Simulation summary

When CoNiAu2Sn8 (I4/mmm) is calculated with MACE-MPA-0 (machine-learned potential), the compression modulus is 76 GPa.

When NaAg2GaCl6 (R3) is calculated with PBEsol, the static dielectric constant is 10.2.

We ran PBEsol+DMFT on VWO5 (Amm2) (on the lattice of RuWO5) and found that its highest long-lived on-site d-electron moment in the paramagnetic (PM) phase is 0.873 μB, its instantaneous d-shell moment (maximum over sites) is 1.583 μB and its mass enhancement m*/m is 3.259.

When V3MoSe2Te6 (P3m1) is calculated with HSE06, the largest local magnetic moment (spin contribution) is 1.514 μB.

When W2CuAl (Pmmm) is calculated with PET-OMAD-S (machine-learned potential), the volume per atom is 14.4 Å³/atom.

We ran HSE06 on KLuO2 (P63/mmc) (+2.25% shear strain between [1-100] and [11-20]) and found that its lowest zone-centre optic mode frequency (negative when imaginary) is 39.87 cm-1.

When Ca2Cu4Te3Se (Cm) is calculated with LDA, the electron effective mass is 0.15 m0.

When NbNiGa (F-43m) is calculated with HSE06, the calculated VBM–CBM gap is 0.20 eV.